4H-SiC (space group P63mc), Zr on C's site, 4H polytype, quasi-cubic (k) C site, charge +2, Zr relaxed off the site by HSE06 (remark: from a small supercell, whose images affect the defect strongly) → interatomic distance from Zr to its 3rd nearest Si among the neighbours of Zr and of its original site 2.49 angstrom, k_stretch(Zr–Si) for the 3rd closest Si to Zr among those adjacent to it or to its initial site 12.6 eV/Å², d(Zr–Si) for the 4th closest Si atom among the neighbours of Zr and of its initial site 2.63 angstrom, k_stretch(Zr–Si) for the 4th closest Si to Zr among those adjacent to it or to its initial site 7.6 eV/Å²